Simulation summary

1. TiN(100) (clean surface), reaction LaCp3 → La(C5H5)2* + C5H5* (LaCp3 = tris(cyclopentadienyl)lanthanum) at a full inhibitor layer of butanethiol (bound by BuSH → C4H9S* + ½ H2; 5.6 per nm²), 1.78 nm² cell: rev-vdW-DF2//r2SCAN+rVV10 (remark: not checked against measurements; a surface atom is drawn up, over an unknown barrier; its electronic state is in doubt; the inhibitors move aside, over an unknown barrier; the reference layer relaxed to a lower form; the top may be a constrained point on the way into the layer) transition-state energy referenced to the reactants at infinite separation 8.52 eV, transition-state energy difference between the inhibited and uninhibited surfaces (inhibited − uninhibited, each at its best site) 9.06 eV
2. methylated amorphous SiO2 (a model of SiOCH), with 2.8 Si-CH3 and 1.4 OH per nm², carrying the product of O-H* + Ru(EtCp)(NC4H4) → O-Ru(EtCp)* + pyrrole, reaction Ru(EtCp)* + H2 → RuH* + EtCpH, 1.45 nm² cell, gas at 10 Pa: transition-state theory on rev-vdW-DF2//r2SCAN+rVV10 (remark: not checked against measurements; from a constrained structure, not a true saddle; one patch of a glass that a learned potential made; the reference surface relaxed to a lower form; the slab may have a lower form; with estimated vibrations) decadic logarithm of the reaction probability per incident molecule at 250 °C -30.2